Calculated properties

formula	symmetry	system	functional	remark	result
MoO2I2 + SiH4 → MoO(SiH3)(OH)I2 (addition, gas phase)	-	-	ωB97X-D3(BJ)	-	Hirshfeld charge on the Mo in the first reactant 0.75 e; H-Si distance (reacting bond in the second reactant) 1.48 Å; H-Si Mayer bond order (reacting bond in the second reactant) 0.96
gas-phase dissociation Zr(NMe2)(OH)2 → Zr(NMe2)(OH) + OH	-	-	r2SCAN-D4//ωB97X-D3(BJ)	not checked against measurements; a ground state's spin is unsure	bond dissociation energy at 0 K 5.66 eV
Si(001)-2×1, clean, simulated with four surface dimers per cell	-	reaction Si2H6(g) → SiH3* + SiH3* (dissociative adsorption; the two halves go to facing atoms of two dimer rows) at whichever two nearby dimer atoms give the lowest path (bare Si and bare Si), 1.18 nm² simulation cell	r2SCAN+rVV10	this method missed its lab check on barriers; a spin crossing wasn't calculated; a state with two lone dangling bonds may have a lower, spin-polarized form	activation barrier (from the adsorbed state) 0.49 eV; transition-state energy (relative to the separated reactants) -0.14 eV; overall barrier (largest rise from any state to a later one) 0.49 eV
reaction Ru(Me-amd)(CO)2* → Ru(CO)2* + Me-amd* on Ru(10-15)	-	Me-amd: N,N'-dimethylacetamidinate	rev-vdW-DF2	-	Ru-N distance in the transition state (breaking bond) 2.76 Å; magnitude of the transition state's imaginary frequency (rigid slab) 46 cm-1; net Bader charge on the adsorbate in the transition state -0.71 e; zero-point correction to the forward barrier 0.01 eV
bare a-Al2O3	-	surface O atom (bonded to 3 Al; 3.2 Å below the adsorbate-free surface's top heavy atom) beside reacted HF (split into F (on Al) and H (on O)), adsorbed at an areal density of 0.90/nm²	HSE06 ΔSCF on r2SCAN+rVV10 geometries	its lab check passed, but had no case like this; one small patch, and a learned potential made the glass; other products may be lower	core-level O 1s binding energy (from the vacuum level of the adsorbate-free surface, calibrated to one measured line) 537.05 eV; core-level O 1s binding-energy shift (relative to the substrate's own line) 0.22 eV
free-standing Hf0.5Zr0.5O2 slab (parent phase: polar orthorhombic Pca21, orientation: (100), cation layers: 6)	-	polar c axis, alternating Hf and Zr planes, 2×1 supercell, clean surfaces	HSE06 on r2SCAN+rVV10 geometries	not checked against measurements; the k-mesh can miss a band edge	electron affinity (from the bulk band edge, polarization's positive face) 2.91 eV; electron affinity (from the bulk band edge, polarization's negative face) 3.68 eV
amorphous phase of In-Ga-Zn-O with 4:2:3 cation stoichiometry	-	In atom (bonded to 6 O; to 5 O without the defect; 3.79 Å from the defect) at an O vacancy (charge 0; the missing O was bonded to 1 In, 1 Ga and 1 Zn; nearest metals Ga at 1.5 Å, In at 1.7 Å, Zn at 2.3 Å, In at 3.2 Å and Zn at 3.4 Å)	DFT-r2SCAN	not checked against measurements; a learned potential made the glass; with the core hole its sign may differ	initial-state In 1s binding-energy shift (relative to its element's mean in the defect-free film) 0.37 eV; initial-state In 1s binding-energy shift (relative to the same atom without the defect) 0.19 eV
clean β-Si3N4(0001) slab	-	O atom (in CH3O; bonded to C, and to Si of the surface) of reacted MeOH (split into CH3O (on Si) and H (on N)), adsorbed at an areal density of 0.67/nm²	r2SCAN ΔSCF on r2SCAN+rVV10 geometries	its lab check passed, but had no case like this; the surface is metastable, as it has a lower form; other products may be lower	core-level O 1s binding energy (from the vacuum level of the adsorbate-free surface, calibrated to one measured line) 537.31 eV
unmodified Cu2O (111) surface	-	ordered monolayer of the amine C4H11N (R-NH2 → RNH2*, R = butyl)	BEEF-vdW on rev-vdW-DF2 geometries	this kind of calculation missed its lab check; a non-stoichiometric surface may be more stable; at one density or more, not every molecule is bonded to the surface; at one density or more, includes a rearrangement of the surface	packing density with the lowest energy per molecule (out of 3.23 and 4.84) 3.23 molecules/nm²
CH3CH(CH2)CH3 transfer from adsorbed Al(CH3CH(CH2)CH3)F to the Al/Co-terminated CoAl(110) surface leaving adsorbed AlF	-	-	harmonic transition-state theory on r2SCAN+rVV10//rev-vdW-DF2	the same calculation in rev-vdW-DF2 missed its lab check on barriers; the slab's lower magnetic state isn't used	log10 of the forward rate constant in s⁻¹ (200 °C) 11.1; log10 of the forward rate constant in s⁻¹ (300 °C) 11.2; log10 of the forward rate constant in s⁻¹ (400 °C) 11.3; log10 of the backward rate constant in s⁻¹ (300 °C, per site at unit coverages) 6.4
polar orthorhombic Pca2₁ HfO2 with an O vacancy at the 180° domain wall on (100)	-	3-coordinate O site, defect at (0.25, 0.75, 0.25) of the nonpolar prototype cell, charge state 0, one per 51 Å² of a wall that preserves the tetragonal pattern and polar-layer registry	HSE06 on r2SCAN+rVV10 geometries	not checked against measurements; the fixed cell favours places midway through a step	binding energy to the wall (positive if they attract) 0.098 eV
gas-phase dissociation Hf(NEt2)2⁻ → Hf(NEt2) + NEt2⁻	-	-	ωB97M-V//ωB97X-D3(BJ)	not checked against measurements; more diffuse functions might bind the anion more	dissociation energy at 0 K 3.10 eV
ZrCo2Si2	I4/mmm, tetragonal	-	DFT-HSE06	not checked against measurements; this method has a lower state, which isn't used	Fermi surface area summed over both spins 22.2 Å⁻²; mean Fermi velocity 6.59 ×10⁵ m/s; density of states at the Fermi level 0.297 states/(eV atom)
Li/Si co-substituted wurtzite GaN with cation-site fractions of 4.17% Li and 8.33% Si	-	zero stress, one Ga42Si4Li2N48 special quasirandom structure (SQS), single-domain	DFT-HSE06	the same calculation in r2SCAN+rVV10 missed its lab check	piezoelectric constant d33 2.6 pm/V; piezoelectric constant d31 -1.3 pm/V; piezoelectric constant d15 -2.8 pm/V; piezoelectric constant d33,f of a clamped film (along c) 2.01 pm/V
OSG network (SiCOH) of composition Si22C22O33H66 with as many CH3 groups as silicon atoms	-	reaction Si-CH3 + NH3 → Si-NH2 + CH4 of one molecule with one Si-CH3 bond, at a typical Si–C linkage of 1.85 Å, target Si bonded to 3 O and 1 C, leaving C to 3 H and 1 Si, with Si–C–X angles of 110°, 111° and 112°	r2SCAN+rVV10	the glass is a bond-switching model	calculated gap of the cell at Γ (before the molecule comes) 5.91 eV; calculated gap of the cell at Γ (with the molecule beside it, before it reacts) 5.46 eV; calculated gap of the cell at Γ (at the transition state) 4.83 eV; calculated gap of the cell at Γ (in the product) 5.18 eV
ring-opening reaction of cyclo[C(C)CCHCHCH]* to adsorbed CCHCHCHCC over Rh(111)	-	-	rev-vdW-DF2	this method missed its lab check	activation barrier from the adsorbed reactant 0.73 eV